{"formula": "triclinic K6 Mn7 O18 Sb3", "sg": "P1̄", "case": "gap: HSE06, wavelength: 589, thickness: 500", "xc": "r2SCAN+U with independent particles and HSE06's gap", "linear absorption coefficient at a wavelength of 589 nm [per μm]": 0.05, "maximum theoretical power conversion efficiency (PCE) of a solar absorber layer 500 nm thick [%]": 5.6, "high-frequency dielectric constant ε∞ in the independent-particle approximation": 3.35}